Computed values

hexagonal GeO2, Ru interstitial by r²SCAN with HSE06 band edges (remark: a lower state may be missing; an unsure finite-size correction; such peaks were too low in GaN) => E_em (radiative e⁻ capture, initial charge +3) 2.13 eV
gaseous Se(SH)⁻, singlet, anion of: (sulfanyl)selenium by ωB97X-D3(BJ) => Se–S interatomic distance 2.234 angstrom
amorphous SiO2 after drying, with 1.4 free OH/nm² and exposed, strained Si centers, surface Si atom (bonded to 4 O, and to Cl of the adsorbate; 1.5 Å below the adsorbate-free surface's top heavy atom) beside intact adsorbed MoOCl4, adsorption density 0.69 nm⁻² by r²SCAN on r²SCAN+rVV10 geometries (remark: one small patch, and a learned potential made the glass; the surface is metastable, as it has a lower form; at best metastable, as a reacted form is lower) => Bader effective charge of silicon in the ground state 3.18 e, Bader charge on core-ionised Si, counting the hole's positive charge 3.15 e
gas-phase reaction [ZnHMe]2 → 2 ZnHMe by a collision-limit estimate on ωB97M-V//PBE0-D3(BJ) (remark: not checked against measurements; at the collision or kT/h limit) => maximum possible log10 k∞ at 300 °C, k∞ in s⁻¹ 13.1
W(CO)6 adsorbate on a clean Cu2O(111) substrate, non-dissociative adsorption, θ = 0.81 nm⁻² by r²SCAN+rVV10 (remark: the surface is metastable, as it has a lower form; a bond of the surface opens) => energy cost of deforming the surface to its adsorbed geometry 3.13 eV, E_def(adsorbate) 2.38 eV, interaction energy between the deformed adsorbate and the deformed surface -6.88 eV, E_ads,nl (nonlocal dispersion part of the adsorption energy) -0.64 eV
amorphous In-Zn oxide (In:Zn = 1:1), Zn atom (bonded to 4 O; 3.40 Å from the defect) at interstitial H (charge -1; as H on metal; nearest metals Zn at 1.7 Å, In at 1.8 Å, Zn at 2.7 Å, Zn at 2.8 Å and Zn at 2.8 Å) by r2SCAN meta-GGA (remark: such values missed their lab check; a learned potential made the glass; usually not the lowest form at this charge) => ⁶⁷Zn C_Q 19.6 MHz, electric-field-gradient (EFG) asymmetry η 0.46
the gas-phase ligand exchange RhCl(CO)2 + Al(CH3)3 → Rh(CH3)(CO)2 + Al(CH3)2Cl by collision theory for hard spheres 5 Å across (remark: not checked against measurements; no saddle was found, and the real rate may be far lower; the pair may be trapped as a complex) => common logarithm of an upper bound on the second-order rate coefficient in cm³ molecule⁻¹ s⁻¹ at 100 °C in the infinite-pressure limit -9.5, common logarithm of an upper bound on the second-order rate coefficient in cm³ molecule⁻¹ s⁻¹ at 200 °C in the infinite-pressure limit -9.5, common logarithm of an upper bound on the second-order rate coefficient in cm³ molecule⁻¹ s⁻¹ at 300 °C in the infinite-pressure limit -9.4, common logarithm of an upper bound on the second-order rate coefficient in cm³ molecule⁻¹ s⁻¹ at 400 °C in the infinite-pressure limit -9.4
low-density amorphous InGaZnO4 (5.53 g/cm³), O atom (of a hydroxyl; neighbours Ga at 1.94 Å (which has 4 O), Zn at 1.98 Å (4 O); H at 1.000 Å; 1.0 Å from the defect) at interstitial H (charge -1; as a hydroxyl; nearest metals Ga at 2.3 Å, Zn at 2.4 Å, Zn at 2.7 Å, Ga at 2.8 Å and In at 2.9 Å) by HSE06 ΔSCF on r²SCAN geometries (remark: a learned potential made the glass; metals trap two of the electrons, and in HSE06 such forms are almost never as stable as charge +1; without the cell's charged background, about 0.2 eV higher per unit of positive charge) => O 1s core-level shift (CLS) from the mean O binding energy in the pristine film 1.10 eV
dissociation of adsorbed SiHF into adsorbed SiH and F on Mo(321) by RPBE//rev-vdW-DF2 (remark: not checked against measurements) => ΔE_rxn (species adsorbed separately) -0.44 eV
(101)-oriented TiO2/GeO2 superlattice in the rutile structure, cation planes per layer: 1/1, stress-free, SG P21/c, axes: ideal rutile, single domain, const. strain, T = 0 K by DFT-LDA (remark: the same calculation in r2SCAN+rVV10 missed its lab check; undoped rutile TiO2 comes out much too soft) => average static dielectric constant 155, static permittivity ε_⊥ perpendicular to the layers 48.0, static dielectric constant along a 196, total (electronic + ionic) dielectric constant along b 219, c-axis static dielectric constant 49.2
RhF6* ⟶ RhF5* + F* at the Si-terminated (011) facet of RhSi (MnP structure type, lattice constants b < a < c) by r²SCAN+rVV10//rev-vdW-DF2 (remark: this method puts whole depositions too far uphill) => ΔE_rxn (species adsorbed separately) -3.01 eV
Si(001)-2x1:H, reaction Si3H8(g) + H* → SiH3* + Si2H6(g) (exchange with a surface group; the molecule's Si atom gives one of its own H atoms to the leaving group, and takes the surface's) at a surface Ge atom next to Ge, 2.36 nm² supercell by r²SCAN+rVV10 => interatomic distance of the newly created Si-Ge bond in the reaction product 2.37 angstrom, interatomic distance of the newly created Si-H bond in the reaction product 1.48 angstrom
clean (0001)-oriented α-Al2O3 surface, N atom (bonded to 2 C and Si, and to Al of the surface) of intact adsorbed SiMe3(NMe2), adsorption density 0.73 nm⁻² by HSE06 ΔSCF on r²SCAN+rVV10 geometries (remark: its lab check passed, but had no case like this) => N 1s binding energy (referenced to the vacuum level of the adsorbate-free surface, calibrated to one measured line) 404.97 eV
isolated Sc⁰–Ru⁰ atom pair, sign convention: + for a positive Ru end, state: lowest found by scalar-relativistic r²SCAN => dipole moment at a separation of 0.6 Å -2.57 D, dipole moment at a separation of 0.7 Å -1.56 D, dipole moment at a separation of 0.8 Å -0.83 D, dipole moment at a separation of 0.9 Å -1.13 D, dipole moment at a separation of 1 Å -2.04 D, dipole moment at a separation of 1.1 Å -2.99 D
wurtzite CoO(0001) with 5.7 bridging OH per nm² (a model of native cobalt oxide), full inhibitor layer of butylphosphonic acid (bound by BuPO3H2 → PC4H10O3* + H*), 1.40 nm² surface unit cell, packing density 2.8 molecules/nm² by r²SCAN+rVV10 (remark: some protons have moved) => HOMO level of the slab relative to vacuum -3.76 eV, vacuum-referenced conduction band minimum (CBM) of the slab -2.79 eV
a regular Ga-O bond near the interface of amorphous Al2O3 on amorphous InGa3Zn2O8, 0.9 Å into the amorphous InGa3Zn2O8 from interface 2, total charge 0, reaction: Ga-O + H2O → Ga-OH + H-O by HISS + transition-state theory with a kT/h prefactor (remark: one path at one site in one model; the reactants have a lower arrangement; not checked against measurements) => order of magnitude, log10(k/s⁻¹), of the forward rate with zero-point vibrational energy correction at 125 °C 10.9, order of magnitude, log10(k/s⁻¹), of the forward rate with zero-point vibrational energy correction at 400 °C 12.0